Computed values

DFT-r2SCAN gives CdHgSn2Se2 [Pmma] (2 + 2 superlattice) (remark: doubtful: the k-mesh, or the interpolation on it, may be too coarse) an electronic density of states near the Fermi level (within about 0.4 eV) of 0.153 states/eV per atom. DFT-PBEsol gives TiTa [P-6m2, no. 187] (1/1 superlattice) an electronic density of states near the Fermi level (within about 0.4 eV) of 1.415 states/eV per atom. DFT-r2SCAN gives GaAlTiCd [Pmm2, no. 25] (2/2 superlattice) an electronic density of states near the Fermi level (within about 0.4 eV) of 0.352 states/eV per atom, a Voigt-Reuss-Hill Poisson ratio ν_VRH of 0.248, a polycrystalline P-wave velocity of 5.447 km s⁻¹, an aggregate shear-wave velocity VS of 3.155 km s⁻¹ and a Debye temperature (elastic) of 407.9 K. WC predicts that ZnCoFeSi [P4/mmm, no. 123] (1/1 superlattice) has an electronic density of states near the Fermi level (within about 0.4 eV) of 0.952 states/eV per atom. DFT-PBEsol gives W₂TiTa [Pmmm, no. 47] (3/3 superlattice) an electronic density of states near the Fermi level (within about 0.4 eV) of 1.127 states/eV per atom. vdW-DF-cx gives CuZrSi [Pnma, no. 62] an electronic density of states near the Fermi level (within about 0.4 eV) of 0.450 states/eV per atom. DFT-r2SCAN predicts that PtCuCr₆ [Pm-3, no. 200] (1/1 superlattice) has an electronic density of states near the Fermi level (within about 0.4 eV) of 1.155 states/eV per atom. DFT-r2SCAN predicts that CdZnCr₂Hf₄ [Pmmm, no. 47] (2/2 superlattice) has an electronic density of states near the Fermi level (within about 0.4 eV) of 0.957 states/eV per atom. DFT-HSE06 predicts that ordered CoSi₀.₅Ge₀.₅ [Pm, no. 6] (4/4 superlattice) has an electronic density of states near the Fermi level (within about 0.4 eV) of 0.283 states/eV per atom. DFT-PBEsol predicts that GaInZnCu₄Mn [P4/mmm, no. 123] (1/1 superlattice) has an electronic density of states near the Fermi level (within about 0.4 eV) of 0.368 states/eV per atom, a spin polarisation in the vicinity of the Fermi level of -18.19 % and a max. atomic spin moment ms of 3.316 μ_B. HISS predicts that AlNiPdPt [Pmmm, no. 47] has an electronic density of states near the Fermi level (within about 0.4 eV) of 0.169 states/eV per atom, a spin polarisation in the vicinity of the Fermi level of -8.48 % and a max. atomic spin moment ms of 0.932 μ_B. MGGAC gives ZnNiSc [Imma, no. 74] an electronic density of states near the Fermi level (within about 0.4 eV) of 0.700 states/eV per atom. r2SCAN+D4 predicts that SrAlBi2 [P4/mmm] has an electronic density of states near the Fermi level (within about 0.4 eV) of 0.408 states/eV per atom. DFT-r2SCAN gives GaAlFe₂Cr₄ [Pmmm, no. 47] (1/1 superlattice) an electronic density of states near the Fermi level (within about 0.4 eV) of 0.723 states/eV per atom. DFT (LDA) gives Sr3Pb3Sn2O2 [R-3m] (1 + 1 superlattice) an electronic density of states near the Fermi level (within about 0.4 eV) of 0.328 states/eV per atom. WC predicts that bcc tantalum has an electronic density of states near the Fermi level (within about 0.4 eV) of 1.365 states/eV per atom. LAK predicts that GaAlCr₅Mo [P-4m2, no. 115] (2/2 superlattice) has an electronic density of states near the Fermi level (within about 0.4 eV) of 0.622 states/eV per atom. PBEsol+D3(BJ) predicts that LaAuSbBi [Pmm2, no. 25] has an electronic density of states near the Fermi level (within about 0.4 eV) of 0.356 states/eV per atom. TPSS predicts that Ir₂VTa [P4/mmm, no. 123] (1/1 superlattice) has an electronic density of states near the Fermi level (within about 0.4 eV) of 0.852 states/eV per atom. DFT-r2SCAN gives InTlTi₆N₂ [P4/mmm, no. 123] (2/2 superlattice) an electronic density of states near the Fermi level (within about 0.4 eV) of 1.026 states/eV per atom. DFT-PBEsol gives Bi₂Sc₃Te [P-3m1, no. 164] an electronic density of states near the Fermi level (within about 0.4 eV) of 0.448 states/eV per atom. LDA (VWN) gives GaSc₂S [P6₃/mmc, no. 194] an electronic density of states near the Fermi level (within about 0.4 eV) of 0.558 states/eV per atom. DFT-r2SCAN predicts that Al₂NbTi [P4/mmm, no. 123] (2/2 superlattice) has an electronic density of states near the Fermi level (within about 0.4 eV) of 0.637 states/eV per atom, a Young's modulus (Voigt–Reuss–Hill average) of 183.2 GPa, a C11 of 273.2 GPa, a C12 of 42.23 GPa, a C13 of 98.96 GPa and a C33 of 199.8 GPa. DFT-PBEsol gives MoCs₂Br₆ [P-3m1, no. 164] an electronic density of states near the Fermi level (within about 0.4 eV) of 0.406 states/eV per atom, a spin polarisation in the vicinity of the Fermi level of 99.34 % and a max. atomic spin moment ms of 1.595 μ_B.